Crystal & Space group & System & Method & Result \\
\hline
TaAsBr & R3m & sheet, 1 layer & PBE+D3(BJ) & mean distance to the nearest neighbour 2.610 Å; height between the outermost atoms 3.458 Å; lattice constant a 3.454 Å \\
SrPd2Ge2 & I4/mmm & (100) surface, 6.5 Å film & r²SCAN & surface energy 0.98 J/m2 \\